Rb₂Tl₃NpO₆ [C2/m] | r²SCAN | energy separation ΔE to the next valence band: 0.52 eV